Formula & System & Method & Remark & Result \\
\hline
surface reaction Al(C$_2$H$_5$)$_2$Cl_ads → Al(C$_2$H$_5$)Cl_ads + C$_2$H$_5$_ads on Ni$_2$Al$_3$(10$\bar{1}$1), Al termination & - & harmonic transition-state theory on r2SCAN+rVV10//rev-vdW-DF2 & the same calculation in rev-vdW-DF2 missed its lab check on barriers & log10 of the forward rate coefficient in s⁻¹ at 200 °C 10.0; log10 of the forward rate coefficient in s⁻¹ at 300 °C 10.3; log10 of the forward rate coefficient in s⁻¹ at 400 °C 10.6; log10 of the reverse rate constant in s⁻¹ at 300 °C, per site at unit coverages 6.7; log10 of the reactive sticking coefficient at 300 °C 0.0 \\
reaction Ir(MeCp)(cod)* → Ir(cyclo[C(CH2)CHCHCHCH])(cod)* + H* on Ir(111) precovered with 5.6 CO per nm² & 1.61 nm² cell, cod: 1,5-cyclooctadiene & harmonic transition-state theory on optB88-vdW//rev-vdW-DF2 & the same calculation in rev-vdW-DF2 missed its lab check on clean surfaces' barriers; may be too fast, as any rise to the separated fragments isn't counted & log10 of the forward rate coefficient in s⁻¹ at 200 °C 4.9; log10 of the forward rate coefficient in s⁻¹ at 300 °C 6.3; log10 of the forward rate coefficient in s⁻¹ at 400 °C 7.3 \\
splitting of surface-bound SiCl$_2$I into surface-bound SiCl$_2$ and one iodine adatom on the nickel/silicon-terminated (010) face of NiSi (b the shortest axis, c the longest) & - & harmonic transition-state theory on optB88-vdW//rev-vdW-DF2 & the same calculation in rev-vdW-DF2 missed its lab check on barriers & log10 of the forward rate coefficient in s⁻¹ at 200 °C 11.6; log10 of the forward rate coefficient in s⁻¹ at 300 °C 11.8; log10 of the forward rate coefficient in s⁻¹ at 400 °C 12.0; log10 of the reverse rate constant in s⁻¹ at 300 °C, per site at unit coverages 5.5 \\
elementary step RuH$_2$(PF$_3$)$_4$* → RuH(PF$_3$)$_4$* + H* on the Al-terminated (100) surface of RuAl at a preadsorbed Al coverage of 14.9 nm⁻² & slab cell with a surface area of 1.61 nm² & harmonic transition-state theory on optB88-vdW//rev-vdW-DF2 & the same calculation in rev-vdW-DF2 missed its lab check on clean surfaces' barriers; the layer is metastable; may be too fast, as any rise to the separated fragments isn't counted & log10 of the forward rate coefficient in s⁻¹ at 200 °C 11.2; log10 of the forward rate coefficient in s⁻¹ at 300 °C 11.6; log10 of the forward rate coefficient in s⁻¹ at 400 °C 11.8; log10 of the reactive sticking coefficient at 300 °C -0.1 \\
reaction Ru(cymene)(chd)* + O* → Ru(chd)* + cyclo[C(CH(CH3)2)CH(O)CHC(CH3)CHCH]* on Ru(0001) precovered with 5.0 O per nm² & 1.59 nm² cell, chd: 1,3-cyclohexadiene, cymene: p-cymene & harmonic transition-state theory on rev-vdW-DF2 & this method missed its lab check on clean surfaces' barriers; only an estimate, as no saddle converged; may be too fast, as any rise to the separated fragments isn't counted & log10 of the forward rate constant in s⁻¹ at 200 °C, per site at unit coverages -4.9; log10 of the forward rate constant in s⁻¹ at 300 °C, per site at unit coverages -1.9; log10 of the forward rate constant in s⁻¹ at 400 °C, per site at unit coverages 0.2 \\
the reaction CH3NC(CH3)(O)O* → CH3NC(CH3)O* + O* on Cu(111) & - & harmonic transition-state theory on RPBE//rev-vdW-DF2 & - & log10 of the forward rate coefficient in s⁻¹ at 200 °C 12.3; log10 of the forward rate coefficient in s⁻¹ at 300 °C 12.4; log10 of the forward rate coefficient in s⁻¹ at 400 °C 12.5; log10 of the reverse rate constant in s⁻¹ at 300 °C, per site at unit coverages -2.3 \\
the reaction Mo(acac)3* → Mo(CH3C(O)CC(CH3)O)(acac)2* + H* on Mo(110) precovered with 9.1 H per nm² & 1.75 nm² cell, acac: acetylacetonate & harmonic transition-state theory on r2SCAN+rVV10//rev-vdW-DF2 & the same calculation in rev-vdW-DF2 missed its lab check on clean surfaces' barriers; may be too fast, as any rise to the separated fragments isn't counted & log10 of the forward rate coefficient in s⁻¹ at 200 °C 8.0; log10 of the forward rate coefficient in s⁻¹ at 300 °C 8.9; log10 of the forward rate coefficient in s⁻¹ at 400 °C 9.6; log₁₀ of the reaction probability per gas-surface collision at 300 °C, without blocking by the layer 0.0 \\
elementary step Si$_3$H$_8$* → SiH$_3$SiH$_2$SiH$_2$* + H* on the Si-terminated (10$\bar{1}$2) surface of TaSi$_2$ at a preadsorbed Si coverage of 11.8 nm⁻² & slab cell with a surface area of 1.53 nm² & harmonic transition-state theory on r2SCAN+rVV10//rev-vdW-DF2 & the same calculation in rev-vdW-DF2 missed its lab check on clean surfaces' barriers & log10 of the forward rate coefficient in s⁻¹ at 200 °C 7.7; log10 of the forward rate coefficient in s⁻¹ at 300 °C 8.4; log10 of the forward rate coefficient in s⁻¹ at 400 °C 8.9; log10 of the reverse rate constant in s⁻¹ at 300 °C, per site at unit coverages -3.3; log10 of the reactive sticking coefficient at 300 °C -3.2 \\